First-principles data

copper(II) bromide in C2/m, aluminum-for-copper substitution (AlCu), 25% Al-doped, under -0.8% (001) epitaxial strain by PBE+D3 (remark: doubtful: the average over energy may be far from the value at the Fermi level itself, and can even change the other way) -> density of states within about 0.4 eV of the Fermi level 0.534 states/eV per atom
(100)-oriented ordered Mg<sub>0.2</sub>Zn<sub>0.8</sub>O surface in I-4, 7.2 Å thin film by DFT (PBE) (remark: doubtful: it includes the strain energy of another functional's geometry) -> surface energy 1.82 J/m²